Computed values

- lone Cu adatom on the Ni-alloyed Ta(110) surface, with Ni in 25% of top-layer sites: DFT-PBEsol (remark: the added element's arrangement is assumed) energy change on exchange with a top-layer atom 0.443 eV
- isolated Ru adatom on Mo(100): DFT-PBEsol (remark: a lower site may have been missed) energy change on exchange with a top-layer atom -0.228 eV
- single Ru adatom on 1 ML pseudomorphic Ag/W(110): r²SCAN+rVV10 (remark: the clean slab's structure differs between functionals; the added element's arrangement is assumed) energy change on exchange with a top-layer atom -3.115 eV
- lone Co adatom on the Mn-alloyed Cu(100) surface, with Mn in 25% of top-layer sites: DFT-PBEsol (remark: the added element's arrangement is assumed) energy change on exchange with a top-layer atom -0.212 eV